Calculated properties

Compound; System; Theory; Remark; Weakening of adsorption relative to the clean surface (positive if weaker) [eV]
MoO₂F₂ adsorbed on Mo(110) with an Zn precoverage of 14.3 nm⁻²; slab cell with a surface area of 1.12 nm²; r2SCAN+rVV10//rev-vdW-DF2; "the same calculation in rev-vdW-DF2 missed its lab check on clean surfaces; it may split as it lands"; 2.87
(CH₃)₂NNH₂ adsorbate on Rh(111) with an existing adlayer of 1.9 C5H4Me per nm²; slab cell with a surface area of 1.57 nm²; RPBE//rev-vdW-DF2; "the same calculation in rev-vdW-DF2 missed its lab check on clean surfaces; the clean surface's cell may differ in width"; 0.54
adsorbed NH₂NH on Me-amd-precovered (3.1 nm⁻²) Ru(0001); 1.59 nm² cell, Me-amd: N,N'-dimethylacetamidinate; r2SCAN+rVV10//rev-vdW-DF2; "the same calculation in rev-vdW-DF2 missed its lab check on clean surfaces; the clean surface's cell may differ in width"; 0.91
TaI₅/TaSi₂(10-12) (Si termination, CH₃ precoverage 6.5 nm⁻²); slab cell with a surface area of 1.53 nm²; r2SCAN+rVV10//rev-vdW-DF2; "the same calculation in rev-vdW-DF2 missed its lab check on clean surfaces; the surface itself rearranges; an adsorbed state may be short-lived; the clean surface was searched harder than the layer; it binds differently on the clean surface"; 1.78
Ni(CH₂CHCH₂)₂ on Ni-terminated δ-Ni₂Si(100) (b < a < c setting) with 4.8 I nm⁻² preadsorbed; slab cell with a surface area of 1.05 nm²; optB88-vdW//rev-vdW-DF2; "the same calculation in rev-vdW-DF2 missed its lab check on clean surfaces; close to its periodic image, so may depend on the cell's size; it binds differently on the clean surface"; 1.72
HCOO* on Ir(111) at an EtCp precoverage of 1.9 nm⁻²; slab cell with a surface area of 1.61 nm²; rev-vdW-DF2; "this method missed its lab check on clean surfaces; the clean surface's cell may differ in width"; 0.07
SiH₃SiH₂/Si-terminated CoSi₂(111) with an Cl precoverage of 9.0 nm⁻²; slab cell with a surface area of 1.12 nm²; rev-vdW-DF2; "this method missed its lab check on clean surfaces; the layer rearranges into a higher form than its reference, and a lower one may exist; an adsorbed state may be short-lived; a bond is so stretched that an adsorbate may be little more than its pieces; may include a further rebuilding of the surface; the clean surface was searched harder than the layer"; 1.95
SiHI₂ on NiSi(111) with mixed Ni/Si termination and a Me-amd precoverage of 1.9 per nm²; 1.54 nm² cell, Me-amd: N,N'-dimethylacetamidinate; optB88-vdW//rev-vdW-DF2; "the same calculation in rev-vdW-DF2 missed its lab check on clean surfaces; the layer rearranges into a higher form than its reference, and a lower one may exist; an adsorbed state may be short-lived; the search may have missed a lower arrangement of the layer; the clean surface's cell may differ in width"; -0.02